crystal  symmetry  functional  result
SnGeSeTe  R3m  PBEsol  VRH shear modulus G 30.26 GPa; Young's modulus (Voigt–Reuss–Hill average) 74.16 GPa; c11 97.00 GPa; c12 22.45 GPa; c13 29.92 GPa
zinc-blende germanium carbide  -  r2SCAN+rVV10  VRH shear modulus G 158.9 GPa; Young's modulus (Voigt–Reuss–Hill average) 376.1 GPa; ν_H 0.183; polycrystalline longitudinal sound velocity 8.380 km s⁻¹; transverse wave speed c_T in a polycrystalline solid 5.218 km s⁻¹; Debye temperature (elastic) 747.0 K
Ga3InCu4O8  P2/m  PBEsol  VRH shear modulus G 53.25 GPa; Young's modulus (Voigt–Reuss–Hill average) 143.5 GPa; ν_H 0.347
In4Ga3BAl2Sb10  C2  PET-OMat-S (machine-learned potential)  VRH shear modulus G 24.08 GPa; Young's modulus (Voigt–Reuss–Hill average) 61.16 GPa; ω_max(Γ) of the simulation cell 442.7 cm-1; energy relative to the composition-weighted average of In2Ga2AlSb5 and In2B2AlSb5 in their C2221 forms 1.230 meV atom⁻¹; ν_H 0.270; Vickers hardness (empirical model) 3.637 GPa